crystal & symmetry & system & functional & remark & isotropic hyperfine parameter a for zirconium-91 [MHz] \\
\hline
HfZrO4 & Pc & Al on Hf's site next to interstitial H, polar orthorhombic phase, Hf and Zr in alternate (001) planes, charge -1, spin 1/2, about C1 symmetry, nucleus: Zr with 7 O at 2.06 to 2.48 Å, with the most spin & DD-PBE0 on HSE06 geometries & hardly checked against measurements for such a metal; this charge is never the stable one; much of the isotropic part may be the PAW potential's error; the isotropic part is numerically unsure by about 3 MHz; the orbital term is left out, and may be large; the isotropic part lacks core polarization & 79.9 \\
monoclinic ZrO₂ & P2₁/c & C–Ti complex (C(O)–Ti(Zr)), charge -1, spin 1/2, on the O site with 4 Zr at a mean 2.21 Å, about C1 symmetry, nucleus: Zr with 6 O at 2.04 to 2.30 Å and 1 C at 2.35 Å, 2.35 Å from the atom with the most spin & r2SCAN on HSE06 geometries & hardly checked against measurements for such a metal; this charge is never the stable one; the isotropic part is numerically unsure by about 3 MHz; the isotropic part lacks core polarization; in a test radical the isotropic part was over 25% off the all-electron value & -68.1 \\
quartz (SiO₂) & P3₂21 & Al–Zr complex (Al(Si)–Zr(Si)), charge 0, spin 1/2, about C1 symmetry, nucleus: Zr with 4 O at 1.90 to 2.03 Å, part of the defect, 2.03 Å from the atom with the most spin & DD-PBE0 on HSE06 geometries & HSE06, which gave the structure, may spread the hole too far; the isotropic part is numerically unsure by about 3 MHz; the isotropic part lacks core polarization & 15.1 \\
ZrSiO4 & I41/amd & Al on Si's site next to P on Si's site, charge +1, spin 1/2, about Cs symmetry, nucleus: Zr with 8 O at 2.12 to 2.34 Å, 2.34 Å from the atom with the most spin & DFT-HSE06 & the isotropic part is numerically unsure by about 3 MHz; the isotropic part lacks core polarization & 7.43 \\
α-Al₂O₃ & R-3c & Mg–Zr complex (Mg(Al)–Zr(Al)), charge +1, spin 1/2, about C1 symmetry, nucleus: Zr with 6 O at 1.98 to 2.18 Å, part of the defect, 4.33 Å from the atom with the most spin & DFT-HSE06 & the isotropic part is numerically unsure by about 3 MHz; the isotropic part lacks core polarization & -0.54 \\